{"compound": "aqueous NH4⁺", "system": "singlet", "method": "ωB97M-V/SMD//B3LYP-D4 with no outer waters", "partial charge on the most negative donor atom from intrinsic atomic orbital analysis [e]": -0.60, "charge of the most positive hydrogen atom in the intrinsic atomic orbital basis [e]": 0.400}
{"compound": "dissociation of adsorbed MoO2Br2 into adsorbed MoO2Br and Br on H-precovered Mo(110) (10.7 H atoms per nm²)", "system": "1.12 nm² surface supercell", "method": "rev-vdW-DF2", "remark": "the layer rearranges into a higher form than its reference, and a lower one may exist", "length of the breaking Mo-Br bond in the transition state [Å]": 3.35, "magnitude of the TS imaginary frequency with the slab atoms held fixed [cm⁻¹]": 54, "total net Bader charge of the adsorbed species in the TS geometry [e]": -1.75, "E_ZPE(TS) − E_ZPE(IS) [eV]": -0.01}
{"compound": "polar orthorhombic Hf0.5Zr0.5O2 (space group 29) with cation-site Pb at 6.25% and compensating O vacancies on 3.12% of the O sublattice", "system": "zero stress, single Hf15Zr15Pb2O62 SQS, homogeneous polarization switching via Pbcm, O ions crossing the cation planes", "method": "HSE06 on r2SCAN+rVV10 geometries", "remark": "not checked against measurements", "ferroelectric switching energy barrier [meV per formula unit]": 157.8}
{"compound": "zinc-blende GaAs", "space_group": "F-43m", "system": "Si on Ga's site next to a vacancy of As, net spin 0 μB at charge 0 and 1 μB at charge -1", "method": "DD-r2SCAN", "remark": "the same atoms are lower as another defect; such values missed their lab check", "reorganization energy in charge state 0, from the optimized geometry of charge state -1 [eV]": 0.34, "Huang–Rhys factor S for relaxation in charge state 0 from the geometry of charge state -1": 29, "effective phonon energy at charge 0, 0/-1 configuration coordinate [meV]": 11, "reorganization energy in charge state -1, from the optimized geometry of charge state 0 [eV]": 0.51, "Huang–Rhys factor S for relaxation in charge state -1 from the geometry of charge state 0": 41, "effective phonon energy at charge -1, 0/-1 configuration coordinate [meV]": 12}
{"compound": "substitutional O on the Ta site 0.6 Å below the N-terminated ε-TaN(10-11) surface", "system": "off-site relaxation of O", "method": "r2SCAN+rVV10 on rescaled rev-vdW-DF2 geometries", "remark": "the same calculation in rev-vdW-DF2 missed its lab check on pure metals; metastable, as the impurity lies over 1 eV lower away from the site; reference state: metastable, as a structure with a displaced host atom lies over 1 eV lower", "segregation energy ΔE_seg referenced to a like site 3.7 Å beneath the surface (negative values favour this site) [eV]": -2.64}
{"compound": "am-InGaZnO4", "system": "O atom (bonded to 1 In, 1 Ga and 2 Zn; 2.68 Å from the defect) at interstitial H (charge -1; as H on metal; nearest metals Ga at 1.7 Å, Zn at 1.7 Å, Zn at 2.8 Å, Ga at 3.1 Å and Zn at 3.2 Å)", "method": "r2SCAN", "remark": "not checked against measurements; a learned potential made the glass; usually not the lowest form at this charge; without the cell's charged background, about 0.2 eV higher per unit of positive charge; with the core hole its sign may differ", "initial-state ΔBE(O 1s) vs. the O mean in the defect-free film [eV]": -0.20, "O 1s binding energy shift in the initial-state approximation, relative to the same atom without the defect [eV]": -0.14}
{"compound": "Ga–P bond cleavage in GaCl2(H2O)-PH2 (a cluster model of GaP) by H3PO4 in aqueous solution", "system": "extra explicit H2O: 3, etchant: 1 mol/L, path: alternative to lowest found, mechanism: metal binds incoming group first", "method": "r2SCAN-D4/SMD//B3LYP-D4", "remark": "this method missed its lab check; the metal has fewer neighbors than in many solids, so may react far more easily than its film; the metal may hold too few waters; ωB97M-V's barriers on metals are below measured ones", "Δ‡G at 25 °C (greatest increase from the reactants or any preceding local minimum) [kJ/mol]": 30.5}
{"compound": "Si3Ge (P-4m2) with P on 1.56% of the Ge sites (1.9×10²⁰ cm⁻³)", "system": "ordered alloy, periodic array of neutral dopants, at the undoped r2SCAN lattice, no spin-orbit coupling", "method": "TASK on r2SCAN geometries", "remark": "not checked against measurements", "Fermi level position above the conduction band edge of the undoped host in the rigid-band approximation (RBA) at the same electron count [eV]": 0.267, "rigid-band density of states at the Fermi level of the undoped host at the same electron concentration [per eV per cm³]": 1.8e+21}
{"compound": "SiCl3F* → SiCl2F* + Cl* on the Si-terminated Mo3Si(110) surface", "method": "rev-vdW-DF2", "remark": "not checked against measurements", "reaction energy with each species adsorbed separately [eV]": -1.11}
{"compound": "MoF6 adsorbed on hydroxylated anatase TiO2(001), with 4.7 terminal OH per nm²", "system": "coverage 0.78 per nm², intact", "method": "r2SCAN+rVV10", "remark": "not checked against measurements; the real surface's reconstruction is left out; at best metastable, as a reacted form is lower in r2SCAN+rVV10", "binding energy to the surface (negative if bound) [eV]": -1.32}
{"compound": "the gas-phase dissociative electron attachment e⁻ + MoClBr4 → MoClBr3⁻ + Br", "method": "r2SCAN-D4//ωB97X-D3(BJ)", "remark": "not checked against measurements", "thermochemical reaction threshold ΔE(0 K) [eV]": -1.18}
{"compound": "supported Rh_4 cluster on bare β-phase Mo2N(001)", "system": "putative global minimum, unreacted with the surface", "method": "r2SCAN+rVV10", "remark": "this method missed its lab check; the slab's magnetism may be an artefact", "−E_form per atom of the adsorbed cluster, relative to isolated adatoms (positive = stable) [eV]": 0.03, "E_form per atom (vs. bulk metal) [eV]": 0.61, "Eb/n relative to isolated gas-phase atoms (positive = bound) [eV]": 5.17}